DFT results

Calculations on FeO (space group C2/c) (double counting: following, kelvin: 600) with PBEsol+DMFT at 600 K yield a magnetic ions' share of the states at the poorer edge of the gap by DMFT, taken as 0 if there is no gap or a wide band sets it of 0.00 %. Calculations on infinite-layer CuCaO2 with r2SCANh yield a largest atomic moment of 0.59 μB and a magnetisation of 0.00 T. When it is measured, the ordered moment is 0.51 μB (for Cu). Calculations on rhombohedral Ag4MgSc3(11-20) surface (space group #166) with r2SCAN meta-GGA yield a surface energy of 1.19 J/m². Calculations on Al2SnSe (space group I-42d) with r2SCAN meta-GGA yield a density of 3.89 g/cm³, an energy above competing phases of 130 meV/atom and a cohesive energy of 3.53 eV/atom. With HSE06 hybrid DFT, we obtain for stannite Cu2CdSiTe4 (space group I-42m) a calculated least direct gap of 1.29 eV. Calculations on tetragonal Zn11Zr (space group #141) with r2SCAN meta-GGA yield a density of 7.64 g/cm³, an energy above competing phases of 45 meV/atom, a cohesive energy of 1.94 eV/atom and a states at Fermi level of 0.23 per eV per atom. With r2SCAN+rVV10, we obtain for La2RhSi (space group R3m) a volume of 29.1 Å³ per atom. With r2SCAN meta-GGA, we obtain for orthorhombic AgTaP4O13 (space group #19) a shear modulus of 28 GPa and a Young's modulus of 67 GPa. Calculations on the (21-37) surface of PdAu6 (space group R-3m) with r2SCAN meta-GGA yield a surface energy of 1.05 J/m². Calculations on orthorhombic TiBa2S4(001) surface (space group #62) with r2SCAN+rVV10 yield a surface energy of 0.41 J/m². With r2SCAN meta-GGA, we obtain for orthorhombic AlOF(101) surface (space group #62) an ionization potential of 9.37 eV. With r2SCAN meta-GGA, we obtain for interstitial Zn in Zr3Zn2O (space group P4132) a binding energy of one added Zn atom of -1.88 eV, a voltage for one added Zn atom of -0.94 V, a volume that one added Zn atom takes up of 18.0 Å³ and a change of the cell's net moment with one Zn atom added of -1.72 μB. Calculations on monoclinic KSbO2 (space group #15) with r2SCAN meta-GGA yield a binding energy of a hydrogen-like donor of 150.8 meV, an orbital radius of a hydrogen-like donor of 5.51 Å and a static permittivity that screens a point charge of 9.2. With r2SCAN meta-GGA, we obtain for orthorhombic Al5Si(131) surface (space group #65) a surface energy of 0.83 J/m². With r2SCAN meta-GGA, we obtain for MgAg6Al (space group P4/mmm) an energy of formation of -0.08 eV per atom. With r2SCAN meta-GGA, we obtain for a neutral Ni vacancy in hexagonal Ni2CaSi (space group #194) a change of the net moment by a vacancy of 0.00 μB. With r2SCAN meta-GGA, we obtain for monoclinic Tl3KSe2(001) surface (space group #12) a surface energy of 0.13 J/m². With r2SCAN meta-GGA, we obtain for triclinic Au4Ca2Ba (space group #2) a volume of 25.9 Å³ per atom. Calculations on HfZr3O8 (space group P-1) with r2SCAN meta-GGA yield a static permittivity of 19.4. Calculations on NaYNiWO6 (space group P21) with r2SCAN meta-GGA yield a shear modulus of 72 GPa and a Young's modulus of 186 GPa. With r2SCAN meta-GGA, we obtain for the (21-30) surface of Zr2Fe3Si (space group P63/mmc) a work function of 3.86 eV. Calculations on monoclinic MoLuO4(010) surface (space group #15) with r2SCAN meta-GGA yield a surface energy of 0.84 J/m². Calculations on rhombohedral Ga4CdSb4Se(11-20) surface (space group #160) with the study of adsorption in HSE06+D4 (starting from r2SCAN+rVV10's structures) (remark: at this coverage) yield an adsorption energy of H by HSE06+D4 of 0.80 eV. Calculations on monoclinic Ga4Fe3V9(10-1) surface (space group #6) with r2SCAN meta-GGA yield a surface energy of 2.32 J/m².